Computed values

compound  symmetry  method  result
monoclinic LaMgCu  #12  r²SCAN  average QTAIM atomic volume of La 28.0 Å3; average QTAIM atomic volume of Mg 18.4 Å3; average QTAIM atomic volume of Cu 27.4 Å3
K2Pd(SCN)4  P21/c  r²SCAN  average QTAIM atomic volume of K 21.1 Å3; average QTAIM atomic volume of Pd 20.7 Å3; average QTAIM atomic volume of C 11.3 Å3; average QTAIM atomic volume of N 22.7 Å3; average QTAIM atomic volume of S 26.2 Å3
trigonal KErSnI6  #149  r2SCAN+rVV10  average QTAIM atomic volume of K 22.9 Å3; average QTAIM atomic volume of Er 16.4 Å3; average QTAIM atomic volume of Sn 24.9 Å3; average QTAIM atomic volume of I 53.9 Å3
monoclinic Sr2AcNbO6  #14  r²SCAN  average QTAIM atomic volume of Sr 17.0 Å3; average QTAIM atomic volume of Ac 21.3 Å3; average QTAIM atomic volume of Nb 9.0 Å3; average QTAIM atomic volume of O 15.2 Å3
orthorhombic HoOsB2  #62  r²SCAN  average QTAIM atomic volume of Ho 13.6 Å3; average QTAIM atomic volume of Os 18.0 Å3; average QTAIM atomic volume of B 8.7 Å3
monoclinic Rb3AgU2Se6  #12  r2SCAN+rVV10  average QTAIM atomic volume of Rb 28.1 Å3; average QTAIM atomic volume of Ag 21.9 Å3; average QTAIM atomic volume of U 21.0 Å3; average QTAIM atomic volume of Se 35.9 Å3
triclinic Lu5Y11O24  #1  r²SCAN  average QTAIM atomic volume of Lu 12.5 Å3; average QTAIM atomic volume of Y 12.8 Å3; average QTAIM atomic volume of O 15.8 Å3
orthorhombic Ti3GaO  #63  r²SCAN  average QTAIM atomic volume of Ti 11.7 Å3; average QTAIM atomic volume of Ga 22.0 Å3; average QTAIM atomic volume of O 10.0 Å3
cubic Cs2AgAsBr6  #225  r2SCAN+rVV10  average QTAIM atomic volume of Cs 37.8 Å3; average QTAIM atomic volume of Ag 18.7 Å3; average QTAIM atomic volume of As 15.9 Å3; average QTAIM atomic volume of Br 35.0 Å3
monoclinic Ba6O5F  #12  r²SCAN  average QTAIM atomic volume of Ba 25.6 Å3; average QTAIM atomic volume of O 17.1 Å3; average QTAIM atomic volume of F 15.3 Å3
orthorhombic Mn3RuN  #47  r²SCAN  average QTAIM atomic volume of Mn 10.5 Å3; average QTAIM atomic volume of Ru 18.2 Å3; average QTAIM atomic volume of N 9.4 Å3
monoclinic UH2Br2  #12  r2SCAN+rVV10  average QTAIM atomic volume of U 17.8 Å3; average QTAIM atomic volume of H 5.2 Å3; average QTAIM atomic volume of Br 30.8 Å3